Simulation summary

Li3Sr2C6O6N6F (space group P63/m) / r²SCAN / B$_0$: 71 GPa
C2 Fe2 O7 (space group C2/c, No. 15) / r2SCAN+U+rVV10 / atomic volume: 12 A^3/atom
Cu1 F6 Mg2 (space group Cmce, No. 64) / HSE06 / computed direct band gap: 5.48 eV
In2 Mg3 Ni4 (space group P$\bar{3}$m1, No. 164) / r²SCAN / atomic volume: 15 A^3/atom
Na2Y2SnS6 (space group C2/m) / r2SCAN shifted to the HSE06 gap / n(589 nm, E ⊥ ab): 2.28 / refractive index n along [100] at λ = 589 nm: 2.55 / n$_b$(589 nm): 2.55
ScRh5Ga4 (space group P4/mmm) / r²SCAN / mean imaginary dielectric constant ε₂ due to interband transitions at wavelengths of 800 to 2500 nm: 28
Co2 Rh1 Sc4 (space group R$\bar{3}$m, No. 166) / r²SCAN / stiffness coefficient c$_{11}$: 145 GPa / stiffness coefficient c$_{12}$: 51.2 GPa / stiffness coefficient c$_{13}$: 62.7 GPa / stiffness coefficient c$_{33}$: 124 GPa / stiffness coefficient c$_{44}$: 64.2 GPa / stiffness coefficient c$_{14}$: 24.8 GPa
As2 O6 Pu1 Rb2 (space group P$\bar{3}$m1, No. 164) / r2SCAN+U / magnetic moment per atom: 0.0 Bohr magnetons per atom
Mg2 Si1 Te4 (space group Pnma, No. 62) / r2SCAN+rVV10 / atomic volume: 30 A^3/atom
Cr1 Na2 Np1 Se4 (space group P2/m, No. 10) / r²SCAN / Cr–Se nearest-neighbor distance: 2.69 angstrom / Np–Se nearest-neighbor distance: 2.87 angstrom / Na–Se nearest-neighbor distance: 2.91 angstrom
ordered Ba$_{0.5}$Sr$_{0.5}$Sn$_3$ (space group P$\bar{6}$m2, No. 187) / r²SCAN / spectral width of the hyperbolic regime: 0.26 eV / mean imaginary dielectric constant ε₂ due to interband transitions at wavelengths of 800 to 2500 nm: 24
Au4 Ba1 Mg1 Zn2 (space group R$\bar{3}$m, No. 166) / r²SCAN / wavelength at the reflectance minimum: 500 nm / dip reflectivity R$_{dip}$: 55 %
B2 In1 La2 Rh5 (space group P4/mbm, No. 127) / r²SCAN / imaginary part of the dielectric constant due to interband transitions at 0.5 eV: 45 / imaginary part of the dielectric constant due to interband transitions at 0.75 eV: 30 / imaginary part of the dielectric constant due to interband transitions at 1 eV: 19 / imaginary part of the dielectric constant due to interband transitions at 1.25 eV: 13 / imaginary part of the dielectric constant due to interband transitions at 1.5 eV: 13 / imaginary part of the dielectric constant due to interband transitions at 2 eV: 16
double perovskite NaHoNiWO$_6$ / HSE06 (remark: 4f levels left out) / computed direct band gap: 4.38 eV / computed electronic band gap E$_g$ with SOC included: 4.20 eV
La3CoIn3Sn2 (space group P-62m) / r²SCAN / partial DOS of La 5d states at E$_F$ per eV and La atom: 0.53 / partial DOS of La 4f states at E$_F$ per eV and La atom: 0.042 / partial DOS of Co 3d states at E$_F$ per eV and Co atom: 0.38 / partial DOS of In 5s states at E$_F$ per eV and In atom: 0.022 / partial DOS of In 5p states at E$_F$ per eV and In atom: 0.13 / partial DOS of Sn 5s states at E$_F$ per eV and Sn atom: 0.008
Ba1 Ca1 Ge2 Ni3 (space group Pmma, No. 51) / r²SCAN / unscreened Drude plasma energy: 2.57 eV / minimum unscreened ħω_p over polarizations: 1.04 eV / lowest plasmon energy ħω_pl: 12.11 eV / −ε$_1$/ε$_2$ at 633 nm: 0.16 / solar absorptance of an opaque sample: 45 % / visible light transmittance of a 10 nm film: 34 %
Mg1 Mn1 O12 V5 (space group P1, No. 1) / r2SCAN+U shifted to the HSE06 gap / static index of refraction (electronic only): 2.34 / electronic contribution to the dielectric constant: 5.48 / refractive index n (λ = 589 nm): 2.63 / birefringence Δn at long wavelengths: 0.273 / refractive-index anisotropy at 589 nm: 0.725 / direct absorption onset at α = 1 μm⁻¹: 1.86 eV
Ba1 Mn1 O6 Te1 (space group P312, No. 149) / r2SCAN+U / m$_e$* in the ab plane: 12 m0 / conduction-band effective mass along c: 16 m0
Ca1 Hf1 O6 Y2 (space group R3, No. 146) / HSE06 / computed bandgap energy: 6.3 eV
CdNpI6 (space group P-31m) / r2SCAN+rVV10 / hole effective mass in the ab plane: 2.3 m0 / hole effective mass along c: 10 m0
Sr3GaIrO7 (space group Cm) / r²SCAN / magnetic moment per atom: 0.2 Bohr magnetons per atom
Ga4 Mn3 (space group C2/m, No. 12) / r²SCAN / Mn 3d electron count per atom (filled states): 5.7 / mean energy of the filled manganese 3d states measured from the Fermi level: -2.66 eV / Ga 4s electron count per atom (filled states): 1.2 / mean energy of the filled gallium 4s states measured from the Fermi level: -6.76 eV / Ga 4p electron count per atom (filled states): 2.4 / mean energy of the filled gallium 4p states measured from the Fermi level: -3.50 eV
Be$_2$(BO$_3$)(OH)·H$_2$O (space group P1, No. 1) / r2SCAN+rVV10 / stiffness coefficient c$_{11}$: 296 GPa / stiffness coefficient c$_{12}$: 76.6 GPa / stiffness coefficient c$_{13}$: 35.7 GPa / stiffness coefficient c$_{22}$: 272 GPa / stiffness coefficient c$_{23}$: 27.0 GPa / stiffness coefficient c$_{33}$: 70.9 GPa
Al1 Ba2 Zn3 (space group Cm, No. 8) / r²SCAN / B$_0$: 30 GPa